Calculated properties

LiFeMoO4Cl [P21/m], In substituting for Fe, 1 in 4 by HSE06 (remark: doubtful) => theoretical widest gap near the Fermi level 1.667 eV
HfZrNbN2 [R3m], B substituting for N (next to 3 Hf and 3 Zr), 25% B by AM05 => density of states within about 0.4 eV of the Fermi level 0.487 states/eV per atom
hexagonal InAu2Ca [P63/mmc, #194], Zn-on-In substitution, 1 out of 8 by GGA-PBEsol => substitution energy 0.2 eV
rhombohedral La5As4Bi [R-3m, #166] by PET-OMat-S (machine-learned potential) => bulk modulus 59 GPa